Computed values

Formula; Case; Functional; Remark; Result
clean monoclinic HfO2(001) surface; "surface Hf atom (bonded to 4 O, and to 2 C of the adsorbate; 0.8 Å below the adsorbate-free surface's top heavy atom) beside intact adsorbed RuCp2, adsorbed at an areal density of 0.95/nm²"; r²SCAN ΔSCF on r²SCAN+rVV10 geometries; "its lab check passed, but had no case like this; the surface is metastable, as it has a lower form; a bond of the surface opens; less sure for a transition metal in a compound"; initial-state part of the Hf 4f7/2 shift (relative to the substrate's own line) 0.13 eV
monolayer-H-terminated diamond(111) (one H per top C); "Hf atom (in C6H18HfN3; bonded to 3 N, and to C of the surface) of the adsorbed product of the step C-H* + Hf(NMe2)4 → C-Hf(NMe2)3* + HNMe2, adsorbed at an areal density of 1.14/nm²"; r²SCAN ΔSCF on r²SCAN+rVV10 geometries; "not checked against measurements; the product may have lower forms; less sure for a transition metal in a compound"; initial-state part of the Hf 4f7/2 shift (relative to Hf bonded to 4 N in gaseous Hf(NMe2)4) 0.99 eV